First-principles data

ωB97X-D3(BJ) predicts that the vapor-phase conversion of TaCl5 and GeH4 into TaHCl4 and GeH3Cl by exchange of ligands has a Ta-Cl distance (reacting bond in the first reactant) of 2.27 Å, a Ta-Cl Mayer bond order (reacting bond in the first reactant) of 1.22, a Hirshfeld charge on the Ta in the first reactant of 0.61 e, a Ge-H distance (reacting bond in the second reactant) of 1.53 Å, a Ge-H Mayer bond order (reacting bond in the second reactant) of 0.96 and a Hirshfeld charge on the Ge in the second reactant of 0.24 e.